Simulation summary

| Formula | Symmetry | Case | Functional | Remark | Conduction-band effective mass [m0] |
|---|---|---|---|---|---|
| YAlO3 (yttrium monoaluminate) | Imma, no. 74 | +1.5% axial strain in the [001] direction | GGA-PBE | - | 0.81 |
| Al2GeSiO7 | Cm, no. 8 | +0.5% (001) biaxial strain | GGA-PBE | - | 0.44 |
| ordered W0.75Mo0.25Se2 | P-6m2, no. 187 | +3% axial strain in the [11-20] direction | DFT-LDA | doubtful | 0.59 |
| Si5GeN8 | Cc | - | PBE+D3(BJ) | - | 0.57 |
| LaLuO3 (lanthanum lutetium oxide) | P3m1, no. 156 | - | GGA-PBEsol | doubtful | 0.95 |
| KMgNiO6I | P312 | +3.6% biaxial strain in the (0001) plane, other dimensions held | mBJ | - | 1.26 |
| BiSeCl (bismuth selenide chloride) | Pnma, no. 62 | strained +2.25% in shear between [010] and [001] | PBE+D3(BJ) | - | 0.34 |
| InGaAlN3 | P3m1, no. 156 | biaxially strained by +2.25% in the (0001) plane, cell otherwise fixed | r2SCAN meta-GGA | - | 0.17 |